D022 Al3Ti, interstitial Rh atom; DFT (r2SCAN) (remark: with the framework broken); binding energy Eb of one inserted Rh atom -0.26 eV